r2SCAN+rVV10//rev-vdW-DF2 predicts that HN(CH3)2(ads) on Ni2Al3(10-11) with Al termination (remark: the same calculation in rev-vdW-DF2 missed its lab check) has a chemisorption or physisorption energy (negative if bound) of -1.43 eV and a reaction energy to form it from the gases CH4, NH3 and H2 of 0.68 eV. r2SCAN+rVV10 gives F on Se's site in Ge4SeS3 in P-1 (an ordered alloy) a Bader charge on F for defect charge state q = +1 of -0.77 e and a Bader charge on F for defect charge state q = -1 of -0.79 e. LC-ωPBE-D3(BJ)/SMD//B3LYP-D4 predicts that the aqueous oxidation of the Si-H bond of Si(SiH3)2F-H (a cluster model of silicon) by H2O2 with NH3 (3 further explicit waters, etchant at 1 mol/L, its parts already together, multistep oxidation) (remark: this method missed its lab check; no saddle was found, so a constrained structure stands in for it) has a ΔG‡(TS1) vs. separated reactants (Si–O formation + H transfer, 25 °C) of 34.6 kJ mol⁻¹. DFT (r2SCAN) gives an O atom (bonded to 3 In; to 4 In without the defect; 2.93 Å from the defect) at interstitial H (charge -1; as a hydroxyl; nearest metals Zn at 2.2 Å, In at 2.4 Å, In at 2.5 Å, In at 2.7 Å and In at 3.1 Å) in amorphous ternary oxide containing indium and zinc in a mole ratio of 5 to 1 (remark: such values missed their lab check; a learned potential made the glass; the structure isn't a minimum in HSE06; it may ionize in a larger cell; metals trap two of the electrons, and in HSE06 such forms are almost never as stable as charge +1; includes a lasting rearrangement of the glass) a C_Q(¹⁷O) of 3.07 MHz and a quadrupolar asymmetry of 0.47. hybrid DFT (HSE06) predicts that the •Si≡Si3 defect near the HfSiO4/Si(001) interface (0.6 Å into the Si from interface 1, the upper (001) face of Si against HfSiO4, total charge 0, reaction: Si-H → bare Si + H on a nearby anion) (remark: one path at one site in one model; this method missed its lab check) has an energy barrier from the initial state to the transition state of 1.93 eV, a barrier height for the reverse reaction of 0.10 eV and a ΔE = E_final − E_initial of 1.84 eV. RPBE on r2SCAN geometries predicts that Sb diffusion via vacancies in cubic RuTi in Pm-3m (substituting for Ru, as a complex with a vacant Ru site) (remark: not checked against measurements; a structure wasn't relaxed in its final electronic state; an upper bound; activation energies built on it missed their lab check) has an activation energy for migration in three dimensions of 3.97 eV and an E_saddle,max (solute hops) − E_min (solute–vacancy pair) of 1.38 eV. optB88-vdW on rev-vdW-DF2 geometries gives an ordered monolayer of the sulfonic acid C12H26O3S (R-SO3H → RSO3* + H*, R = dodecyl, H* on a surface anion) on bare rutile TiO2(110) (remark: not checked against measurements; sensitive to the slab's thickness; a small difference, which magnifies errors) an energy change per molecule added on taking the packing density from 2.61 to 3.49 per nm² (negative if energy is released) of -2.9 eV. r2SCAN with HSE06 band edges predicts that Nb on Al's site in YAG (Y3Al5O12) in Ia-3d (on the 16a site with 6 O neighbours at a mean 1.92 Å) (remark: less sure for a partly filled d or f shell; a charge may not be stable; the carriers may be the host's own; the host's gap may be too narrow) has an E(-1/-2) - E_VBM of 6.17 eV and an E_CBM - E(-1/-2) of 0.08 eV. hybrid DFT (HSE06) predicts that Si on Hf's site near the interface of monoclinic HfO2(001) on amorphous SiO2 (d = 0.4 Å from interface 2 into the monoclinic HfO2 layer, site with 7 O nearest neighbours) (remark: one site in one model) has a total spin magnetization in charge state +1 of 1 μB, a Si–O bond length, the shortest bond of the Si atom, in charge state +1 of 1.587 angstrom, an IAO charge of the Si atom, charge state +1 of 1.76 e and a peak single-atom spin from Hirshfeld population analysis, on O, in the +1 charge state of 0.75 μB. ωB97M-V/SMD//B3LYP-D4 gives the aqueous oxidation of the Si-Si bond of SiF-Si at a corner of a ten-atom cage cut from silicon and capped with H, as on a (111) face (a cluster model of silicon) by H2SO5 (+3 explicit H2O, [preassociated etchant] = 1 M, one-step oxidation) (remark: this method missed its lab check) a Gibbs free energy of activation ΔG‡ at 25 °C for the greatest climb from the reactants or any previously reached minimum of 113.0 kJ mol⁻¹ and a log10 of the per-bond transition state theory rate in s⁻¹ at 25 °C with 1 M preformed etchant complex of -7.0. r2SCAN+rVV10//rev-vdW-DF2 predicts that the dissociation of adsorbed NiCl2 into adsorbed NiCl and Cl on Ni/Si-terminated NiSi(111) at a preadsorbed Si coverage of 2.6 nm⁻² (A = 1.16 nm²) (remark: the same calculation in rev-vdW-DF2 missed its lab check on clean surfaces' barriers) has an activation barrier for the back reaction starting from separately adsorbed products of 0.86 eV, an apparent activation energy relative to the gas-phase reactant of -3.19 eV and a transition-state energy relative to that on the clean surface, both referenced to the gas phase of 0.61 eV. r2SCAN molecular dynamics predicts that one impact of a neutral 50 eV Ar atom on pristine MgO(100) (incident along the normal, aimed at a point 0.1 Å from the highest Mg atom, on a line that passes 0.10 Å from Mg at the top and 0.09 Å from O 2.1 Å below the top, slab at 0 K, depths below the host's highest atom, negative above it) (remark: one trajectory, not a mean) has an E_kin of the slab at 0.8 fs of 0.00 eV, an E_kin of the slab at 5 fs of 0.00 eV, an E_kin of the slab at 9.2 fs of 0.00 eV, an E_kin of the slab at 13.4 fs of 0.00 eV, an E_kin of the slab at 17.7 fs of 0.94 eV and an E_kin of the slab at 20.8 fs of 12.97 eV. B3LYP-D4/C-PCM gives the first intermediate in the aqueous cleavage of the Si-O bond of Si(OSiH3)(OH)2-OH (a cluster model of SiO2) by HF2⁻ with NH4⁺ (3 further explicit waters, etchant at 1 mol/L, its parts already together, associative path; at this point: adduct) a Si-O bond distance (bond to the leaving group) of 1.691 angstrom, a Si–F bond distance (new bond) of 1.765 angstrom and an angle subtended at the central atom by the added group and the leaving group of 89 deg. hybrid DFT (HSE06) gives Al(Zn)–P(Te) in zinc-blende ZnTe (lowest-energy structure taken separately for each charge) (remark: not checked against measurements) a V_rel (q = 0) of -19.2 Å³, a slope of the defect formation energy versus biaxial strain in the (001) plane (tensile positive) for charge state 0 of 53 meV/%, a dE_f/dε for uniaxial stress ∥ [110] (ε > 0 in tension, q = 0, min. over orientations) of 24 meV/% and a highest slope of formation energy vs. tensile strain among defect orientations, uniaxial stress along [110], charge 0 of 28 meV/%. B2GP-PLYP-D3(BJ)//ωB97X-D3(BJ) predicts that gaseous NbO(OH)(OiPr)2 (name: hydroxodiisopropoxooxoniobium) (remark: not checked against measurements) has a vertical ionization energy of 9.91 eV, a first adiabatic ionization energy of 9.34 eV, an adiabatic electron affinity EA_ad of -0.18 eV and an anion vertical detachment energy of 0.80 eV. optB86b-vdW on r2SCAN geometries gives diffusion of interstitial Re in trigonal Ta2C (tantalum hemicarbide) in P-3m1 (remark: not checked against measurements) a migration barrier within the (001) plane of 2.69 eV, an upper-bound activation energy for migration in three dimensions of 3.44 eV and a solution energy at the highest saddle point, relative to bulk Re of 9.78 eV.